With DFT-PBEsol, we obtain for the (11-20) surface of CSi3 (space group P3m1) (6.7 Å film) an electron affinity (EA) of 4.60 eV.